Ag1 Al2 Cu1 (P4mm, #99) by PBE (remark: doubtful) => Fermi velocity averaged over the Fermi surface 7.885 10⁵ m/s
hcp Y (P63/mmc) by PBE (remark: doubtful) => Fermi velocity averaged over the Fermi surface 2.661 10⁵ m/s
Al1 In1 N1 Sb1 (R3m, #160) by LDA (remark: doubtful) => Fermi velocity averaged over the Fermi surface 4.588 10⁵ m/s
Cu2 Ni1 (Immm, #71) by PW91 => Fermi velocity averaged over the Fermi surface 4.792 10⁵ m/s